First-principles data

HSE06 on r²SCAN geometries predicts that an O atom (bonded to 1 In and 3 Zn; 2.73 Å from the defect) at interstitial H (charge -1; as a hydroxyl; nearest metals Zn at 2.4 Å, In at 2.5 Å, Zn at 2.6 Å, In at 2.7 Å and Zn at 2.7 Å) in amorphous In-Zn mixed oxide with a molar In-to-Zn ratio of 1:2 (remark: such values missed their lab check; a learned potential made the glass; it may ionize in a larger cell; metals trap two of the electrons, and in HSE06 such forms are almost never as stable as charge +1) has a ¹⁷O NMR quadrupolar coupling parameter C_Q of 0.95 MHz. RPBE//r²SCAN+rVV10 gives the ligand transfer O* + SO2Cl2 → O-SO2Cl* + Cl*, which hands Cl to a top Sc atom (originally bonded to 5 O) on bare bixbyite Sc2O3(111) (1.67 nm² cell) (remark: not checked against measurements) an energy of adsorption before the reaction step (negative if bound) of 0.06 eV. LAK on r²SCAN geometries predicts that an O atom (bonded to 3 In and 1 Ga at 2.09 to 2.27 Å) in amorphous In-Ga mixed oxide with a molar In-to-Ga ratio of 2:1 (quenched sample no. 5, free of defects) (remark: such values missed their lab check; a learned potential made the glass) has a ¹⁷O NMR quadrupolar coupling parameter C_Q of 2.40 MHz. HISS predicts that tungsten substituting for gallium together with added hydrogen near the amorphous HfO2/amorphous InGaZnO4 interface (1.4 Å into the a-InGaZnO4 from interface 1) (remark: one site in one model; shallow levels aren't counted; includes a wider rearrangement of the stack) has a stable defect charge from VBM to CBM of amorphous InGaZnO4 of 4 e. PBE0-D3(BJ)/SMD//B3LYP-D4 gives Si-N bond breaking by HF(aq) in SiBN modeled as a Si(NH2)3-NHBH2 cluster (microsolvated by 3 extra waters, 1 mol/L etchant, associative route) (remark: this method missed its lab check; probably overstates the barrier, as another protonated group would leave first; ωB97M-V's Si-N barriers are far below those from measured etch rates) a ΔG‡(25 °C, largest rise from reactants or any earlier minimum) of 90.9 kJ mol⁻¹ and a lg(k/s⁻¹) per bond from Eyring theory at 25 °C and c(etchant) = 1 mol/L of -3.1. PBE0-D3(BJ)//ωB97X-D3(BJ) gives the gas-phase formation of SiBrCl3 and H2 from SiHCl3 and HBr by protonolysis a ΔH_rxn at 298 K of -68.4 kJ mol⁻¹. HSE06 gives Mo_Ti in rhombohedral barium titanate (No. 160) (remark: a charge may not be stable; the carriers may be the host's own; a further charge may be stable) a lowest charge state that is stable of -2 e. rev-vdW-DF2 predicts that niobium replacing one host atom in the outermost plane of the copper (100) surface has a height h of Nb above the top atoms of the bare surface of 0.21 angstrom, a Nb displacement from the ideal lattice site of 0.21 angstrom, a nearest Nb–Cu separation of 2.60 angstrom, a Bader charge on Nb of 0.85 e and a maximum host-atom displacement of 0.06 angstrom.